Computed values

Ba2CoF6 (I4/mmm) | r²SCAN | average volume per atom: 15.1 Å³/atom